Computed values

r²SCAN gives an O atom (bonded to 4 Zn; 3.83 Å from the defect) at an O vacancy (charge 0; the missing O was bonded to 1 In and 3 Zn; nearest metals In at 1.7 Å, Zn at 1.8 Å, Zn at 1.9 Å, Zn at 2.3 Å and Zn at 3.4 Å) in amorphous indium zinc oxide with an atomic In:Zn ratio of 1:3 (remark: such values missed their lab check; a learned potential made the glass) an oxygen-17 quadrupolar coupling C_Q of 3.45 MHz and an electric field gradient asymmetry parameter of 0.80.
PW6B95-D3(BJ)//ωB97X-D3(BJ) gives the gas-phase addition of HCHO to MoO2Br2 to form Mo(HCOO)(OH)Br2 (remark: not checked against measurements) an enthalpy of the singlet transition state for step 1 of 2 relative to the separated reactants at 298 K of 70.5 kJ/mol.
HSE06 on r2SCAN+rVV10 geometries gives m-phase Hf0.5Zr0.5O2 (P21/c) with a titanium content of 6.25% of all cations (film constrained in plane to the (001) net of the polar phase, biaxially strained by +3%, own lowest-energy orientation, alloy modeled by one Hf15Zr15Ti2O64 SQS) (remark: not checked against measurements) a calculated energy gap (counting any defect levels) of 4.68 eV.
CCSD(T)//PBE0-D3(BJ) gives the gas-phase reaction MoF5(OMe) → MoF5 + OMe (remark: not checked against measurements) a bond dissociation enthalpy at 298 K of 268.8 kJ/mol.
ωB97M-V//ωB97X-D3(BJ) predicts that the gas-phase dissociative electron attachment e⁻ + IrCp(C2H4)2 → IrCp(C2H4)⁻ + C2H4 (remark: not checked against measurements) has a thermochemical reaction threshold ΔE(0 K) of 1.19 eV.
TASK on r2SCAN+rVV10 geometries predicts that a shorted capacitor of tetragonal (P4mm) BaTiO3 (001) between Pt(001) electrodes (21 cation planes thick, ending in BaO, fcc Pt strained to fit the film, abrupt single-domain model) (remark: not checked against measurements) has an out-of-plane electric field in the film (negative when opposite to the polarization) of 1.3 MV/cm.
r2SCAN ΔSCF on r2SCAN+rVV10 geometries predicts that a Zr atom (in C2H7NOZr; bonded to O and N, and to 3 O of the surface) of the adsorbed product of the step (O)2Zr(NMe2)2* + H2O → (O)2Zr(NMe2)(OH)* + HNMe2 (earlier: Zr(NMe2)4 binds at O-H and loses NMe2 as HNMe2, then the grafted group loses NMe2 as HNMe2 to another O-H) on hydroxylated m-ZrO2(-111) at a bridging OH coverage of 4.5 nm⁻² (θ = 0.75 nm⁻²) (remark: its lab check passed, but had no case like this; its calibration, in a metal, may not carry over; the product may have lower forms; less sure for a transition metal in a compound) has a Zr 3d5/2 BE (vs. E_vac of the adsorbate-free surface, one-point calibration to experiment) of 185.76 eV.
r2SCAN+rVV10 predicts that the reaction O-H* + GaEt3 → O-GaEt2* + C2H6 (first ligand exchange) on hydroxylated wurtzite ZnO(0001) with 5.6 bridging OH/nm² (surface supercell of 1.08 nm²) (remark: not checked against measurements; the polar slab has an unscreened field) has a reactant adsorption energy (negative if bound) of -1.79 eV, a reaction energy from separated reactants to separated products of -2.29 eV, a best-site reaction energy including product desorption, from separated reactants to separated products (best of the sites found) of -2.44 eV, a ΔE_rxn from the separated reactants to the adsorbed products, prior to desorption of -2.57 eV and an E_des of the gaseous product of 0.28 eV.